First-principles data

Task: estimate the rev-vdW-DF2 result for Mg2Zn2CdO5 in #8.
Answer: energy of mixing ΔE_mix (reference states: Mg2Zn3O5 and Mg2Cd3O5, both in space group Imm2) 3.708 meV per atom